Simulation summary

* Ga<sub>5</sub>Ru<sub>6</sub>Sb in No. 71: DFT (r2SCAN) density of states at the Fermi energy including spin-orbit interaction 0.64 per eV per atom
* LaIrZn11 in C2/m: DFT (r2SCAN) density of states at the Fermi energy including spin-orbit interaction 0.30 per eV per atom, cohesive energy per atom with spin-orbit coupling (SOC) 2.30 eV/atom
* CrFe<sub>4</sub>Ta in No. 164: DFT (r2SCAN) density of states at the Fermi energy including spin-orbit interaction 0.82 per eV per atom, cohesive energy per atom with spin-orbit coupling (SOC) 4.82 eV/atom
* Y4AsTe2S in P2/m: r²SCAN+rVV10 density of states at the Fermi energy including spin-orbit interaction 0.36 per eV per atom
* AgRh<sub>2</sub>Sn<sub>4</sub> in No. 166: DFT (r2SCAN) density of states at the Fermi energy including spin-orbit interaction 0.38 per eV per atom
* AgAuCa<sub>4</sub>N<sub>2</sub> in No. 38: DFT (r2SCAN) density of states at the Fermi energy including spin-orbit interaction 0.04 per eV per atom
* KO<sub>8</sub>TeV<sub>2</sub> in No. 12: DFT (r2SCAN) density of states at the Fermi energy including spin-orbit interaction 0.20 per eV per atom
* InN<sub>2</sub>SbZr<sub>4</sub> in No. 187: DFT (r2SCAN) density of states at the Fermi energy including spin-orbit interaction 0.52 per eV per atom
* La6BiSe4 in Cmcm: r²SCAN+rVV10 density of states at the Fermi energy including spin-orbit interaction 0.69 per eV per atom
* Y4CTeSe2 in P2/m: DFT (r2SCAN) density of states at the Fermi energy including spin-orbit interaction 0.33 per eV per atom
* BiCsN in No. 12: r²SCAN+rVV10 density of states at the Fermi energy including spin-orbit interaction 0.34 per eV per atom
* AuHfZr in No. 123: DFT (r2SCAN) density of states at the Fermi energy including spin-orbit interaction 0.35 per eV per atom
* CuMo<sub>3</sub>NPt in No. 198: DFT (r2SCAN) density of states at the Fermi energy including spin-orbit interaction 0.32 per eV per atom
* CuInPdPt in No. 216: DFT (r2SCAN) density of states at the Fermi energy including spin-orbit interaction 0.39 per eV per atom
* Ca<sub>2</sub>Pt<sub>4</sub>Sb<sub>3</sub>Zn in No. 115: DFT (r2SCAN) density of states at the Fermi energy including spin-orbit interaction 0.42 per eV per atom
* Ge<sub>2</sub>IrRhY in No. 119: DFT (r2SCAN) density of states at the Fermi energy including spin-orbit interaction 0.38 per eV per atom